Calculated properties

PET-OMAD-S (machine-learned potential) run on HgCdSeTe in I212121 finished: volume = 31.4 Å³ per atom
PET-OMat-S+D3(BJ) (machine-learned potential) run on OF2 in I41/amd (remark: without LO-TO splitting) finished: top optical phonon = 946 cm⁻¹
SevenNet-l3i5 (machine-learned potential) run on TaTi₂Mo₃Al₂ in C2 finished: energy of formation = -0.32 eV per atom
vdW-DF3-opt2 run on As2Se3 in C2/m, +3% uniaxial strain along [100], other dimensions held finished: computed band gap = 0.58 eV [expt.: unstrained As2Se3 (phase not stated): optical gap = 1.78 eV (single crystal, 298 K, photon energy where absorption coefficient is 100 cm-1)]
DFT (r2SCAN) run on CaMg₂S₃ in C2/m finished: mean electronic relative permittivity = 4.864, long-wavelength refractive index (mean over directions) = 2.205
DFT (PBEsol) run on CuGa2AsS2 in I-4m2 (remark: without LO-TO splitting) finished: top optical phonon = 344 cm⁻¹
DFT (LDA) run on MgZrAu₂Si₂ in P-6m2 (remark: doubtful: it includes the strain energy of another functional's geometry) finished: energy of formation = -0.62 eV per atom
DFT (r2SCAN) run on ordered Sc₀.₅In₀.₅N in I4₁/amd, +1.5% biaxial strain in the (001) plane finished: lattice constant a = 4.673 Å, lattice constant c = 9.024 Å, density = 6.329 g/cm³, mean distance to the nearest neighbour = 2.233 Å, shortest distance from Sc to its first shell of neighbours = 2.211 Å, longest distance from Sc to its first shell of neighbours = 2.337 Å